According to MS-PBEl, a neutral H interstitial in Ga8Te4SeS3 [Pm] (32-atom cell) (remark: doubtful) has a computed widest band gap in the vicinity of the Fermi level of 0.329 eV.
At the DD-RSH-CAM level, Al3P2As [P2_1] shows a computed widest band gap in the vicinity of the Fermi level of 2.683 eV and a computed E_LUMO − E_HOMO of 2.683 eV.
According to r²SCAN+SOC, Ga on the Zn site in ZnCs2Si [Cmcm] (site fraction 1/8) has a computed widest band gap in the vicinity of the Fermi level of 0.491 eV and a computed E_LUMO − E_HOMO of 0.000 eV.
According to HSE06, In on the Cd site in ordered Cd0.8Hg0.2Se0.2Te0.8 [I-4] (8.33% In substitution) has a computed widest band gap in the vicinity of the Fermi level of 0.912 eV and a computed E_LUMO − E_HOMO of 0.000 eV.
At the HSE06 level, Zr substituting for Ta in ZnTa2O6 [P42/mnm] (1 in 8) shows a computed widest band gap in the vicinity of the Fermi level of 4.396 eV and a computed E_LUMO − E_HOMO of 0.000 eV. When undoped ZnTa2O6 (Pbcn) is measured, the band gap is 4.36 eV.
At the HSE06 level, Be substituting for B (6-fold site) in α-B [R-3m] (2.08% Be) shows a computed widest band gap in the vicinity of the Fermi level of 0.996 eV, a computed E_LUMO − E_HOMO of 0.654 eV, a total magnetic moment per cell of 1 μ_B and a maximum atom-resolved spin moment of 0.309 μ_B. Measurements on undoped B (phase not stated) find a band gap of 1.5 eV (300 K).
According to DD-r²SCANH, BiPbPO5 [P-1] has a computed widest band gap in the vicinity of the Fermi level of 5.745 eV and a computed E_LUMO − E_HOMO of 5.745 eV.
According to DD-r²SCANH, Bi on the Sn site in SnTl2MgS4 [I-42m] (site fraction 1/4) has a computed widest band gap in the vicinity of the Fermi level of 1.115 eV, a computed E_LUMO − E_HOMO of 1.115 eV, a total magnetic moment per cell of 1 μ_B and a maximum atom-resolved spin moment of 0.186 μ_B.
At the HSE06 level, In on the Tl site in TlKO2 [R-3m] (site fraction 1/13) shows a computed widest band gap in the vicinity of the Fermi level of 2.154 eV and a computed E_LUMO − E_HOMO of 2.154 eV.
According to HSE06, glaserite-type V2ScK3O8 has a computed widest band gap in the vicinity of the Fermi level of 4.719 eV and a computed E_LUMO − E_HOMO of 4.719 eV.
According to HSE06, Os on the Ru site in Sn2NiRuTa2 [I-42d] (site fraction 1/4) has a computed widest band gap in the vicinity of the Fermi level of 0.638 eV and a computed E_LUMO − E_HOMO of 0.638 eV.
At the HSE06 level, a sheet of GaBNP shows a computed widest band gap in the vicinity of the Fermi level of 2.234 eV and a computed E_LUMO − E_HOMO of 2.234 eV.